DFT results

HSE06 on r2SCAN+rVV10 geometries gives an unsupported 4-cation-layer (001) slab cleaved from ferroelectric o-ZrO2 (Pca21) (c as polar axis, F⁻ bound to the positive polar surface and F on O sites of the negative one, areal density 1 per 27 Å² each) (remark: this method missed its lab check; the k-mesh can miss a band edge) an ionisation energy (from the bulk band edge, polarization's positive face) of 7.50 eV and an ionisation energy (from the bulk band edge, polarization's negative face) of 8.65 eV.